Simulation summary

Formula  System  Theory  Remark  Result
uncovered (0001) face of ruthenium  N atom (bonded to 2 C and Ti) of intact adsorbed Ti(NMe2)4, areal coverage of 0.99 per square nanometer  PBEsol ΔSCF on r2SCAN+rVV10 geometries  its lab check passed, but had no case like this; the hole is probably overscreened in this small cell; a charge-transfer final state, so the main line may lie higher  core-level N 1s binding energy (from the Fermi level, calibrated to one measured line) 397.91 eV
clean monoclinic HfO2(-111) surface  N atom (in C2H6N; bonded to 2 C, and to Hf of the surface) of reacted SiMe2(NMe2)2 (split into C4H12NSi (on Hf and O) and C2H6N (on Hf)), areal coverage of 0.76 per square nanometer  HSE06 ΔSCF on r2SCAN+rVV10 geometries  its lab check passed, but had no case like this; other products may be lower  core-level N 1s binding energy (from the vacuum level of the adsorbate-free surface, calibrated to one measured line) 402.39 eV
β-Si3N4 (0001) with surface densities of 6.0 nm⁻² for NH2 and 6.0 nm⁻² for NH  N atom (in BClH2N; bonded to 2 H and B; donating an H bond to N) of the adsorbed product of the step N-BCl2* + NH3 → N-BCl(NH2)* + HCl (earlier: BCl3 binds at N-H and loses Cl as HCl), areal coverage of 0.67 per square nanometer  PBEsol ΔSCF on r2SCAN+rVV10 geometries  its lab check passed, but had no case like this; the product may have lower forms  core-level N 1s binding energy (from the vacuum level of the adsorbate-free surface, calibrated to one measured line) 402.50 eV; core-level N 1s binding-energy shift (relative to the substrate's own line) 1.95 eV
uncovered (111) face of rhodium  N atom (bonded to 3 C, and to Rh of the surface) of intact adsorbed NMe3, areal coverage of 1.01 per square nanometer  r2SCAN ΔSCF on r2SCAN+rVV10 geometries  its lab check passed, but had no case like this  core-level N 1s binding energy (from the Fermi level, calibrated to one measured line) 400.11 eV
OH/H2O-terminated GaN(0001) (3:1, one adsorbate on each top Ga atom)  surface N atom (bonded to 4 Ga; 2.5 Å below the surface's top heavy atom; one of 12 alike)  r2SCAN ΔSCF on r2SCAN+rVV10 geometries  its lab check passed, but had no case like this; the slab has an unscreened polarization field; the surface is metastable, as it has a lower form  core-level N 1s binding energy (from the vacuum level, calibrated to one measured line) 402.23 eV; final-state (screening) part of the N 1s shift (relative to the substrate's own line) 0.19 eV
(0001) face of alpha-phase Al2O3, fluorinated to 15.3 bridging F per nm²  N atom (in NH; bonded to H, and to F and 2 Al of the surface) of reacted NH (turned into FHN (with F from the slab, on Al)), areal coverage of 0.73 per square nanometer  PBEsol ΔSCF on r2SCAN+rVV10 geometries  its lab check passed, but had no case like this; other products may be lower  core-level N 1s binding energy (from the vacuum level of the adsorbate-free surface, calibrated to one measured line) 406.82 eV
gaseous tert-butylhydrazine (tBuNHNH2)  N atom (bonded to 2 H and N), isolated molecule  HSE06 ΔSCF on r2SCAN+rVV10 geometries  -  core-level N 1s binding energy (from the vacuum level, calibrated to one measured line) 405.47 eV; core-level N 1s binding-energy shift (relative to N bonded to 3 H in gaseous NH3) -0.05 eV
monoclinic HfO2(010) sandwiched between TiN(001) electrodes with an excess of 3.7 O atoms/nm²  mean line of the regular N atoms inside the electrode in a stack  r2SCAN ΔSCF  one small model of the interface  core-level N 1s binding energy (from the Fermi level, calibrated to one measured line) 397.16 eV
α-cristobalite SiO2(101) with 4.9 single silanols per nm²  N atom (in C6H19N3Sb; bonded to 2 C and Sb) of reacted Sb(NMe2)3 (turned into C6H19N3Sb (with H from the slab, on O)), coverage 0.61 per nm²  HSE06 ΔSCF on r2SCAN+rVV10 geometries  its lab check passed, but had no case like this; other products may be lower; less sure, as electrons probably drifted into a level that the hole pulls down  core-level N 1s binding energy (from the vacuum level of the adsorbate-free surface, calibrated to one measured line) 403.29 eV
CoSi2(111) (bare, Si-Co-Si termination)  N atom (bonded to 2 C and Si) of intact adsorbed SiH(NMe2)3, areal coverage of 0.91 per square nanometer  RPBE ΔSCF on r2SCAN+rVV10 geometries  its lab check passed, but had no case like this; at best metastable, as a reacted form is lower; the hole is probably overscreened in this small cell; a charge-transfer final state, so the main line may lie higher  core-level N 1s binding energy (from the Fermi level, calibrated to one measured line) 400.09 eV
AlN(10-10), with one F on each top Al and one H on each top N  -  PBEsol ΔSCF on r2SCAN+rVV10 geometries  its lab check passed, but had no case like this  core-level N 1s binding energy (interior line, about 6 Å deep, from the vacuum level, calibrated to one measured line) 403.50 eV
bare TiN(100)  N atom (bonded to N and O, and to Ti of the surface) of intact adsorbed N2O, coverage 0.86 per nm²  r2SCAN ΔSCF on r2SCAN+rVV10 geometries  its lab check passed, but had no case like this; at best metastable, as a reacted form is lower  core-level N 1s binding energy (from the Fermi level, calibrated to one measured line) 401.21 eV; core-level N 1s binding-energy shift (relative to the substrate's own line) 3.99 eV; initial-state part of the N 1s shift (relative to the substrate's own line) 3.33 eV; final-state (screening) part of the N 1s shift (relative to the substrate's own line) 0.66 eV
(2×2)-O_fcc/Ir(111) at θ_O = 0.25  N atom (bonded to 2 C and Ti; one of 2 alike) of intact adsorbed Ti(NMe2)4, areal coverage of 0.98 per square nanometer  RPBE ΔSCF on r2SCAN+rVV10 geometries  its lab check passed, but had no case like this; partly dissociated, with a bond stretched by over 18%  core-level N 1s binding energy (from the Fermi level, calibrated to one measured line) 397.51 eV
TaN(001)/a-HfO2/TaN(001) MIM structure  N atom (bonded to 1 Hf at 2.08 Å and 4 Ta at 2.13 to 2.27 Å; 0.7 Å outside the electrode's outer plane) in a stack  LAK ΔSCF on r2SCAN geometries  atoms' shifts narrowly missed their lab check; one small model of the interface  core-level N 1s binding energy (from the Fermi level, calibrated to one measured line) 397.10 eV; core-level N 1s binding-energy shift (relative to the mean line inside the electrode) -0.73 eV
bare Cu(111)  N atom (bonded to 2 C and Si, and to Cu of the surface; one of 2 alike) of intact adsorbed SiMe2(NMe2)2, coverage 1.14 per nm²  RPBE ΔSCF on r2SCAN+rVV10 geometries  its lab check passed, but had no case like this; the hole is probably overscreened in this small cell  core-level N 1s binding energy (from the Fermi level, calibrated to one measured line) 399.42 eV
(2×1)-reconstructed Si(100) surface with each dimer atom capped by one H  N atom (in C6H18N3Ti; bonded to 2 C and Ti; one of 3 alike) of the adsorbed product of the step Si-H* + Ti(NMe2)4 → Si-Ti(NMe2)3* + HNMe2, areal coverage of 0.85 per square nanometer  r2SCAN ΔSCF on r2SCAN+rVV10 geometries  its lab check passed, but had no case like this; the product may have lower forms  core-level N 1s binding energy (from the vacuum level of the adsorbate-free surface, calibrated to one measured line) 402.96 eV